Computed values

the reaction CH3CH(CH3)OH* → CH3CH(CH2)OH* + H* on Ru(0001) precovered with 1.9 (MeCp) per nm² (1.59 nm² cell) was studied in RPBE//rev-vdW-DF2 (remark: any barrier to entering the layer is left out), where its transition-state energy referenced to the vapor-phase reactant equals 1.39 eV.
CH₃CH₂OH* → CH₃CH₂O* + H* on Cp-precovered Rh(111) (1.9 Cp/nm²) (1.57 nm² of surface per periodic cell) was studied in optB88-vdW//rev-vdW-DF2 (remark: the same calculation in rev-vdW-DF2 missed its lab check on clean surfaces' barriers; any barrier to entering the layer is left out), where its transition-state energy referenced to the vapor-phase reactant equals -0.05 eV.